Computed values

r²SCAN with a full core hole gives an O atom (of a hydroxyl; neighbours Ga at 1.98 Å (which has 5 O), Zn at 1.98 Å (4 O), Zn at 2.00 Å (4 O); H at 1.019 Å; 1.02 Å from the defect) at interstitial H (charge +1; as a hydroxyl; nearest metals Zn at 2.3 Å, Ga at 2.3 Å, Zn at 2.4 Å, Ga at 2.6 Å and Ga at 2.6 Å) in amorphous GaZnO_x (Ga/Zn = 1/1) (broadening width 1 eV, energies corrected to reproduce the experimental peak in ZnO) (remark: not checked against measurements; a learned potential made the glass) a height of the only peak in the O K-edge absorption cross-section of 1.78 Mb.
r²SCAN with a full core hole predicts that an O atom (of a hydroxyl; neighbours Ga at 1.93 Å (which has 5 O), Ga at 1.93 Å (4 O); H at 0.970 Å; 0.97 Å from the defect) at interstitial H (charge +1; as a hydroxyl; nearest metals Ga at 2.5 Å, Ga at 2.5 Å, Zn at 2.9 Å, In at 3.0 Å and In at 4.0 Å) in amorphous In-Ga-Zn-O (In:Ga:Zn = 1:2:1) (broadening width 1 eV, energies corrected to reproduce the experimental peak in ZnO) (remark: not checked against measurements; a learned potential made the glass; includes a lasting rearrangement of the glass) has a X-ray absorption cross-section σ at O K-edge peak 1 of 2 of 1.43 Mb and an O K-edge XAS peak cross-section (peak 2 of 2) of 1.42 Mb.
r²SCAN with half a core hole gives the mean spectrum of 8 random O atoms in low-density a-InGaZnO4 (ρ = 4.75 g/cm³) (pristine, quenched model 8, 1 eV broadening, energies calibrated against the measured ZnO peak) (remark: not checked against measurements; a learned potential made the glass) a height of the only peak in the O K-edge absorption cross-section of 1.06 Mb.
r²SCAN with half a core hole gives an O atom (of a hydroxyl; neighbours Zn at 1.97 Å (which has 4 O), Zn at 2.00 Å (4 O), Zn at 2.38 Å (4 O); H at 0.982 Å; 0.98 Å from the defect) at interstitial H (charge +1; as a hydroxyl; nearest metals Zn at 2.3 Å, Zn at 2.4 Å, Ga at 2.8 Å, Zn at 3.1 Å and Ga at 3.2 Å) in amorphous In-Ga-Zn oxide (In:Ga:Zn = 1:1:2) (1 eV broadening, energy scale calibrated to ZnO's measured peak) (remark: not checked against measurements; a learned potential made the glass) a X-ray absorption cross-section σ at O K-edge peak 1 of 3 of 1.09 Mb, an O K-edge XAS peak cross-section (peak 2 of 3) of 0.95 Mb and a peak absorption cross section σ_peak at the oxygen K edge (3rd peak out of 3) of 0.49 Mb.
r²SCAN with a full core hole gives an O atom (neighbours Ga at 1.96 Å (which has 5 O), Ga at 1.96 Å (5 O), In at 2.22 Å (5 O)) in amorphous In-Ga-Zn-O (In:Ga:Zn = 1:4:1) (pristine, quenched model 1, 1 eV broadening, energies calibrated against the measured ZnO peak) (remark: not checked against measurements; a learned potential made the glass) a X-ray absorption cross-section σ at O K-edge peak 1 of 3 of 1.10 Mb, an O K-edge XAS peak cross-section (peak 2 of 3) of 0.74 Mb and a peak absorption cross section σ_peak at the oxygen K edge (3rd peak out of 3) of 0.74 Mb.
LAK with a full core hole on r²SCAN geometries gives an O atom (neighbours Ga at 1.88 Å (which has 5 O), Ga at 1.92 Å (5 O), In at 2.06 Å (5 O)) in amorphous In-Ga oxide (In:Ga = 1:2) (defect-free, quenched sample 8, 1 eV broadening, energy scale calibrated to ZnO's measured peak) (remark: not checked against measurements; a learned potential made the glass) a X-ray absorption cross-section σ at O K-edge peak 1 of 3 of 1.09 Mb, an O K-edge XAS peak cross-section (peak 2 of 3) of 0.82 Mb and a peak absorption cross section σ_peak at the oxygen K edge (3rd peak out of 3) of 0.77 Mb.
r²SCAN with a full core hole gives an O atom (neighbours Ga at 1.81 Å (which has 5 O), Ga at 1.83 Å (5 O), In at 2.09 Å (6 O)) in amorphous In-Ga-Zn-O (In:Ga:Zn = 2:3:1) (pristine, quenched model 6, 1 eV broadening, energies calibrated against the measured ZnO peak) (remark: not checked against measurements; a learned potential made the glass) a X-ray absorption cross-section σ at O K-edge peak 1 of 3 of 0.83 Mb, an O K-edge XAS peak cross-section (peak 2 of 3) of 0.88 Mb and a peak absorption cross section σ_peak at the oxygen K edge (3rd peak out of 3) of 0.78 Mb.
LAK with a full core hole on r²SCAN geometries predicts that an O atom (neighbours Ga at 1.78 Å (which has 5 O), Ga at 1.78 Å (4 O); 3.88 Å from the defect) at an O vacancy (charge 0; the missing O was bonded to 2 In and 2 Ga; nearest metals Ga at 1.0 Å, Ga at 2.2 Å, In at 2.2 Å, In at 2.8 Å and Ga at 3.2 Å) in amorphous In-Ga oxide (In:Ga = 1:5) (1 eV broadening, energy scale calibrated to ZnO's measured peak) (remark: not checked against measurements; a learned potential made the glass) has a X-ray absorption cross-section σ at O K-edge peak 1 of 3 of 0.89 Mb, an O K-edge XAS peak cross-section (peak 2 of 3) of 0.89 Mb and a peak absorption cross section σ_peak at the oxygen K edge (3rd peak out of 3) of 0.41 Mb.
LAK with a full core hole on r²SCAN geometries predicts that an O atom (of a hydroxyl; neighbours In at 2.19 Å (which has 5 O), In at 2.27 Å (6 O), In at 2.29 Å (6 O); H at 0.987 Å; 0.99 Å from the defect) at interstitial H (charge +1; as a hydroxyl; nearest metals In at 2.6 Å, In at 2.7 Å, In at 2.8 Å, Zn at 3.0 Å and In at 3.1 Å) in amorphous InZnO_x (In/Zn = 1/1) (broadening width 1 eV, energies corrected to reproduce the experimental peak in ZnO) (remark: not checked against measurements; a learned potential made the glass) has a X-ray absorption cross-section σ at O K-edge peak 1 of 3 of 0.64 Mb, an O K-edge XAS peak cross-section (peak 2 of 3) of 1.08 Mb and a peak absorption cross section σ_peak at the oxygen K edge (3rd peak out of 3) of 1.14 Mb.
r²SCAN with half a core hole gives an O atom (of a hydroxyl; neighbours In at 2.25 Å (which has 5 O), In at 2.27 Å (5 O), In at 2.51 Å (7 O); H at 0.979 Å; 0.98 Å from the defect) at interstitial H (charge +1; as a hydroxyl; nearest metals Zn at 2.5 Å, In at 2.5 Å, In at 2.8 Å, In at 2.9 Å and Ga at 2.9 Å) in amorphous In-Ga-Zn-O (In:Ga:Zn = 3:1:2) (broadening width 1 eV, energies corrected to reproduce the experimental peak in ZnO) (remark: not checked against measurements; a learned potential made the glass) a X-ray absorption cross-section σ at O K-edge peak 1 of 3 of 0.78 Mb, an O K-edge XAS peak cross-section (peak 2 of 3) of 0.77 Mb and a peak absorption cross section σ_peak at the oxygen K edge (3rd peak out of 3) of 1.25 Mb.
r²SCAN with a full core hole gives an O atom (neighbours Ga at 1.86 Å (which has 4 O), In at 2.10 Å (5 O), Zn at 2.12 Å (4 O), In at 2.53 Å (6 O)) in amorphous In-Ga-Zn oxide (In:Ga:Zn = 2:1:1) (defect-free, quenched sample 6, 1 eV broadening, energy scale calibrated to ZnO's measured peak) (remark: not checked against measurements; a learned potential made the glass) a X-ray absorption cross-section σ at O K-edge peak 1 of 4 of 1.00 Mb, an O K-edge XAS peak cross-section (peak 2 of 4) of 0.82 Mb, a peak absorption cross section σ_peak at the oxygen K edge (3rd peak out of 4) of 0.85 Mb and a cross section at the 4th of 4 maxima in the O K-edge XANES of 0.46 Mb.
LAK with a full core hole on r²SCAN geometries gives an O atom (neighbours Zn at 1.96 Å (which has 4 O), In at 2.13 Å (5 O), In at 2.20 Å (6 O), Zn at 2.23 Å (5 O)) in amorphous In-Zn oxide (In:Zn = 1:5) (defect-free, quenched sample 5, 1 eV broadening, energy scale calibrated to ZnO's measured peak) (remark: not checked against measurements; a learned potential made the glass) a X-ray absorption cross-section σ at O K-edge peak 1 of 3 of 0.93 Mb, an O K-edge XAS peak cross-section (peak 2 of 3) of 0.71 Mb and a peak absorption cross section σ_peak at the oxygen K edge (3rd peak out of 3) of 0.38 Mb.